{"compound": "Cr-doped polar orthorhombic Hf0.5Zr0.5O2 (Pca2₁) with Cr on 6.25% of cation sites and charge-compensating vacancies on 1.56% of O sites", "system": "no applied stress, one quasirandom Hf15Zr15Cr2O63 supercell, single-domain homogeneous reversal by way of the T phase (P4_2/nmc)", "method": "r²SCAN+rVV10", "remark": "not checked against measurements; the tetragonal structure is distorted", "barrier height for polarization switching [meV per formula unit]": 74.6, "energy of the switched state referenced to the as-built state, dopants staying on the same sites [meV per formula unit]": 28.9, "half of the polarisation reversal 2P_s along the c-axis [μC/cm²]": 48.2}
{"compound": "oxygen monovacancy in the near-interface region of HfO2/SiO2 on (001) Si0.75Ge0.25 under Si-matched in-plane strain", "system": "2.2 Å into the amorphous SiO2 from interface 1, the upper (001) face of Si0.75Ge0.25 against SiO2, at a site bonded to 2 Si", "method": "HSE06", "remark": "one site in one model; this method missed its lab check", "A_iso(29Si) of the atom with the highest spin population, q = +1 [MHz]": -1281.5}
{"compound": "gas-phase DI channel e⁻ + GaOF → 2e⁻ + GaF⁺ + O", "method": "ωB97M-V//ωB97X-D3(BJ)", "remark": "not checked against measurements", "thermochemical onset at 0 K [eV]": 13.25}
{"compound": "gas-phase dissociative electron attachment e⁻ + LuMe → Lu + CH3⁻", "method": "ωB97M-V//ωB97X-D3(BJ)", "remark": "not checked against measurements; an atom's spin-orbit lowering may be too small", "thermochemical onset at 0 K [eV]": 3.14}
{"compound": "Σ61 (11 1 0)[001] symmetric tilt grain boundary in bcc W", "method": "RPBE", "remark": "the same calculation in r2SCAN missed its lab check", "interfacial energy of the grain boundary [J/m^2]": 1.614}
{"compound": "C54 titanium disilicide", "space_group": "Fddd", "system": "(100) top surface, in-plane current perpendicular to [011], single crystal, fully diffuse surfaces, axes chosen so that a < b < c", "method": "r²SCAN + a Boltzmann size-effect model", "remark": "not checked against measurements; its bulk resistivity comes from a calculation that missed its lab check", "line resistivity at 295 K (5 nm CD, aspect ratio 1) [uOhm cm]": 43.3, "line resistivity at 295 K (10 nm CD, aspect ratio 1) [uOhm cm]": 27.2, "line resistivity at 295 K (20 nm CD, aspect ratio 1) [uOhm cm]": 19.0}
{"compound": "amorphous In-Ga oxide (In:Ga = 3:1)", "system": "O atom (bonded to 3 In; 3.08 Å from the defect) at an O vacancy holding one H (charge -1; as H on metal; the missing O was bonded to 1 In and 2 Ga; nearest metals Ga at 1.7 Å, Ga at 1.9 Å, In at 2.0 Å, In at 3.2 Å and Ga at 3.2 Å)", "method": "r2SCAN", "remark": "such values missed their lab check; a learned potential made the glass; it may ionize in a larger cell; metals trap two of the electrons, and in HSE06 such forms are almost never as stable as charge +1", "¹⁷O C_Q [MHz]": 5.31, "ηQ": 0.33}
{"compound": "[ReO3(O2)]- (solvent: water)", "system": "roughly trigonal bipyramidal, singlet, ligand bound by 2 O; ligand, in any protonation state: peroxide", "method": "B3LYP-D4/C-PCM with no outer waters", "zero-point energy (ZPE) [kJ mol⁻¹]": 37.3, "CN of Re": 5}
{"compound": "the reaction CH3CO* → CH3* + CO* on Ru(10-15)", "method": "RPBE//rev-vdW-DF2", "remark": "not checked against measurements", "reaction energy with each species adsorbed separately [eV]": -0.57}
{"compound": "Ru + Pd system (two neutral atoms in free space)", "system": "lowest electronic state found, classical scattering, repulsive part of the potential, Ru projectile on a stationary Pd target, lab-frame energy", "method": "scalar-relativistic r²SCAN", "remark": "not checked against measurements", "nuclear stopping power per unit atomic number density at 195 eV [eV Å²]": 452, "nuclear stopping power per unit atomic number density at 585 eV [eV Å²]": 894, "nuclear stopping power per unit atomic number density at 1950 eV [eV Å²]": 1760, "nuclear stopping power per unit atomic number density at 5849 eV [eV Å²]": 2900}
{"compound": "subsurface Cl_i in Al3Ta(110) (Al termination)", "system": "Cl in its lowest-energy position at 2.15–5 Å depth, 1.4 atoms nm⁻²", "method": "rev-vdW-DF2", "remark": "metastable, as a structure with a displaced host atom lies over 1 eV lower", "lowest of the three vibrational frequencies of Cl (host atoms fixed) [cm-1]": 217, "middle of the three vibrational frequencies of Cl (host atoms fixed) [cm-1]": 293, "Cl vib. freq. (fixed host, max. of 3 modes) [cm-1]": 384}
{"compound": "amorphous SiO2 with 4.1 OH per nm²", "system": "reaction APTES → C9H22NO3Si* + H* (by N-H scission, opening one of the surface's Si-O bonds; APTES = (3-aminopropyl)triethoxysilane), 1.45 nm² cell", "method": "optB88-vdW//r²SCAN+rVV10", "remark": "r2SCAN+rVV10 missed its lab check on barriers; a lower path may exist; one patch of a glass that a learned potential made; the slab has a lower form", "activation energy Ea referenced to the adsorbed state [eV]": 1.32, "ΔETS (vs. separated reactants) [eV]": -0.71}
{"compound": "N_O defect in a-In-Zn-O (In/Zn = 2/1)", "system": "O site originally coordinated by three In at 2.09, 2.22 and 2.25 Å and one Zn at 2.47 Å", "method": "HSE06", "remark": "a learned potential made the glass; not checked against measurements, and a related check on crystals missed; a single hole may be bound too weakly; one site in one model; includes a lasting rearrangement of the glass", "effective Hubbard correlation energy U of the defect [eV]": -2.03}
{"compound": "the reaction Cu(cyclo[CCH2CH2CHCHCH2CH2CH])* → Cu* + cyclo[CCH2CH2CHCHCH2CH2CH]* on Al-terminated θ-CuAl2(001)", "method": "harmonic transition-state theory on r²SCAN+rVV10//rev-vdW-DF2", "remark": "the same calculation in rev-vdW-DF2 missed its lab check on barriers; the surface itself rearranges; the saddle has no imaginary mode on a rigid slab", "log10 of the rate constant of the forward reaction in s⁻¹ at 200 °C": 5.9, "log10 of the rate constant of the forward reaction in s⁻¹ at 300 °C": 7.2, "log10 of the rate constant of the forward reaction in s⁻¹ at 400 °C": 8.0, "log10 of the reverse rate coefficient in s⁻¹ per surface site at 300 °C, for unit coverages of the reacting species": 6.7}
{"compound": "gas-phase dissociative electron attachment e⁻ + HfCpBr2 → HfBr2⁻ + Cp", "method": "PBE0-D3(BJ)//ωB97X-D3(BJ)", "remark": "not checked against measurements", "thermochemical onset at 0 K [eV]": 3.38}
{"compound": "Co-atom interstitial in amorphous SiCN:H film material with hydrogen concentration of 39 at.%", "system": "q = +2 e, Fermi level in mid-gap, arithmetic mean over the global-minimum sites of the cells", "method": "DD-PBE0 on r²SCAN geometries", "remark": "not checked against measurements; the glass is a bond-switching model; the glass settled further in some cells; this method may prefer other sites", "solution energy relative to a free Co atom [eV]": -0.18}
{"compound": "amorphous InGaZnO4 (cooled at 3 K/ps)", "system": "O atom (bonded to 1 In, 2 Ga and 1 Zn at 1.86 to 2.23 Å), defect-free, quenched sample 7", "method": "LAK on r²SCAN geometries", "remark": "such values missed their lab check; a learned potential made the glass; the sign means little, as η is near 1", "¹⁷O C_Q [MHz]": 2.98}
{"compound": "non-crystalline In-Zn oxide of metal composition In:Zn = 1:2", "system": "O atom (bonded to 1 In and 3 Zn; 2.64 Å from the defect) (the lower in coupling of 2 such) at an O vacancy holding one H (charge -1; as H on metal; the missing O was bonded to 2 In and 2 Zn; nearest metals Zn at 1.9 Å, Zn at 2.0 Å, In at 2.2 Å, In at 2.4 Å and Zn at 3.3 Å)", "method": "r2SCAN", "remark": "such values missed their lab check; a learned potential made the glass; it may ionize in a larger cell; metals trap two of the electrons, and in HSE06 such forms are almost never as stable as charge +1", "¹⁷O C_Q [MHz]": 2.44, "ηQ": 0.33}
{"compound": "gaseous NiI⁻", "system": "triplet, anion of: nickel monoiodide", "method": "ωB97X-D3(BJ)", "remark": "a ground state's spin is unsure", "net Hirshfeld charge on the Ni atom [e]": -0.46, "net Hirshfeld charge on the I atom [e]": -0.54, "Hirshfeld spin density on Ni": 1.91, "Hirshfeld spin density on I": 0.10}
{"compound": "the gas-phase dissociative ionization e⁻ + HfCpCl → HfCp + Cl⁺ + 2 e⁻", "method": "r²SCAN-D4//ωB97X-D3(BJ)", "remark": "not checked against measurements; a ground state's spin is unsure", "thermochemical onset at 0 K [eV]": 18.61}
{"compound": "Li2ZnGe", "space_group": "P63/mmc", "system": "r²SCAN geometry", "method": "PBEsol", "ρ₀λ product along a (constant mean free path approximation) [×10⁻¹⁶ Ω m²]": 32.1, "ρ₀λ product along c (constant mean free path approximation) [×10⁻¹⁶ Ω m²]": 135, "resistivity × mean free path (constant MFP, based on direction-averaged conductivity) [×10⁻¹⁶ Ω m²]": 43.1}
{"compound": "intermediate in the aqueous cleavage of the Si-Cl bond of SiCl(OH)2-Cl by HF", "system": "3 further explicit waters, etchant at 1 mol/L, associative path; at this point: adduct", "method": "ωB97M-V/SMD//B3LYP-D4", "Si–Cl(leaving group) Wiberg bond index": 0.82, "central Si atomic charge (IAO) [e]": 1.70, "net atomic charge of the leaving Cl from IAO population analysis [e]": -0.39, "Si-F Wiberg bond order (new bond)": 0.53}
{"compound": "wurtzite CoO(0001) with 5.7 bridging OH per nm² (a model of cobalt's native oxide)", "system": "reaction HfCl4 → HfCl3* + Cl* at a full inhibitor layer of aniline (bound by aniline + OH* → C6H6N* + H2O; 3.6 per nm²), 1.40 nm² cell, gas at 10 Pa", "method": "transition-state theory on r²SCAN+rVV10", "remark": "not checked against measurements; from a constrained structure, not a true saddle; the constraint may raise the top; with estimated vibrations", "Arrhenius parameter Ea for the rate constant from the adsorbed state at 250 °C [eV]": 0.41, "log₁₀ of the Arrhenius prefactor for the surface reaction starting from the adsorbed state, in s⁻¹, at 250 °C": 13.1, "log10[k(250 °C)/s⁻¹] for the adsorbed precursor state reacting": 9.2, "log10 of the reactive sticking coefficient at 250 °C": 0.0}
{"compound": "an isolated pair of neutral C and Na atoms", "system": "lowest electronic state found, relative to the separate atoms", "method": "scalar-relativistic r²SCAN", "remark": "not checked against measurements", "E_int at R = 1.3 Å [eV]": 6.446, "E_int at R = 1.4 Å [eV]": 4.193, "E_int at R = 1.5 Å [eV]": 2.117, "E_int at R = 1.6 Å [eV]": 0.584, "E_int at R = 1.8 Å [eV]": -1.227, "E_int at R = 2 Å [eV]": -1.985}
{"compound": "1T-SnS2 (monolayer, free-standing), defect: F adatom", "method": "r²SCAN+rVV10", "remark": "the same atoms are lower as another defect; one charge is never the lowest in HSE06 (negative U); such values missed their lab check", "(+1/0) level relative to the valence band maximum [eV]": 1.00, "donor ionization energy (+1/0) [eV]": 0.95, "CTL (+1/0) w.r.t. vacuum [eV]": -6.11, "acceptor ionization energy (0/-1) [eV]": 1.10, "(0/-1) level's depth below the conduction band minimum [eV]": 0.85, "CTL (0/-1) w.r.t. vacuum [eV]": -6.01}
{"compound": "BuNH2 adsorbed on β-Si3N4(0001) with 6.0 F and 6.0 NH per nm²", "system": "not dissociated, surface concentration 0.67E14 cm-2", "method": "r²SCAN+rVV10", "remark": "not checked against measurements", "E_ads (negative for stable adsorption) [eV]": -0.62}
{"compound": "wurtzite Zn0.67Mg0.33O with Ga on 12.5% of the cation sites and compensating vacancies on 6.25% of the cation sites", "system": "stress-free, one quasi-random Zn23Mg16Ga6O48 cell", "method": "r²SCAN+rVV10", "remark": "not checked against measurements", "piezoelectrically stiffened longitudinal sound velocity along the c axis [km/s]": 6.13}
{"compound": "initially bare GaN(10-10), after adsorbing 6.1 HF per nm²", "system": "0.99 nm² cell", "method": "r²SCAN+rVV10", "mean Bader charge before modification of surface N bonded to 1 H of the added atoms [e]": -1.59, "mean atoms-in-molecules (AIM) Bader charge after the modification for surface N having 1 added H in its coordination shell [e]": -1.51, "avg. N-Ga back bond length, surface before modification, intact bonds, surface N with 1 added H [Å]": 1.858, "mean bond distance from surface N carrying 1 added H to its back-bonded Ga neighbours, intact bonds, after modification [Å]": 1.941}
{"compound": "otherwise hydrogen-covered (0001) face of 4H-SiC with bilayer steps", "system": "reaction CH3Cl(g) → CH3* + Cl* (dissociative adsorption; CH3 goes to the C atom and Cl to the Si atom) at an atom of a step's edge and a top atom bonded to it (bare C and bare Si), A = 2.62 nm² per surface cell", "method": "rev-vdW-DF2//r²SCAN+rVV10", "remark": "not checked against measurements", "adsorption energy before reaction (negative if bound) [eV]": -0.74, "E(product) − E(separated reactants) [eV]": -3.53}
{"compound": "a single Co adatom on Ir(100)", "method": "r²SCAN+rVV10", "remark": "this method missed its lab check on barriers", "lowest hopping diffusion barrier [eV]": 0.920}
{"compound": "gas-phase dissociative electron attachment e⁻ + Ga(vinyl)3 → Ga(vinyl)2 + C2H3⁻", "method": "PBE0-D3(BJ)//ωB97X-D3(BJ)", "remark": "not checked against measurements", "thermochemical onset at 0 K [eV]": 3.00}
{"compound": "clean W(110) vs. amorphous SiO2 with 4.1 OH/nm²", "system": "initial uptake of tetrakis(dimethylamido)zirconium with no inhibitor, p_precursor = 10 Pa", "method": "transition-state theory on r²SCAN+rVV10 (no better than guessing on published processes)", "remark": "this method missed its lab check on sticking probabilities; first steps on ideal surfaces, not a film's selectivity; one patch of a glass that a learned potential made; the slab has a lower form; this approach missed its lab check on selectivity; uptake on SiO2 may be too high; uptake on W(110) may be too high", "base-10 logarithm of the uptake rate on W(110) relative to SiO2 at 150 °C": 0.0, "base-10 logarithm of the uptake rate on W(110) relative to SiO2 at 250 °C": 0.0, "base-10 logarithm of the uptake rate on W(110) relative to SiO2 at 350 °C": 0.0}